Simulation summary

formula	space group	functional	remark	K0 [GPa]
Ba4LiZn	P4/mmm	DFT (PBEsol)	-	12
As4 Ge1 Mg2 Si1	I4̄	DFT (PBEsol)	-	59
Hg1 Pb2 S2 Se1	C2/c	MACE-MPA-0 (machine-learned potential)	-	24
Ag-Ni-Al compound AgNi₃Al₄	Cmmm	SevenNet-l3i5 (machine-learned potential)	doubtful: it relaxed to a cell whose proportions differ from the given one's by over 8%	155
SrAgSn	P63/mmc	HSE06 hybrid DFT	-	40
As1 N2 Nb4 P1	P6̄m2	DFT (PBEsol)	-	229
La-Rh-Pd compound LaRh₂Pd₄	I4/mmm	HSE06 hybrid DFT	-	156
K₂CaMgAs₂ (potassium calcium magnesium arsenide)	P4̄m2	HISS	-	27
Nb-Au compound NbAu₂	Immm	DFT (PBEsol)	-	203
Sr₄Te₃ (strontium telluride)	R3̄m	DFT (PBEsol)	-	27
TaW4Ti	Cmm2	DFT (PBEsol)	-	252
Cl1 H4 Na5	Immm	HSE06 hybrid DFT	-	24
Al2 As1 In1 P2	P3m1	PET-MAD-S 1.6 (machine-learned potential)	-	70
Hf₇ZrO₄ (hafnium zirconium oxide)	Cm	DFT (PBEsol)	-	181
In-Ni-Sn compound InNiSn	F4̄3m	HSEsol	-	105
La₂SnSe (lanthanum tin selenide)	R3̄m	DFT (PBEsol)	-	59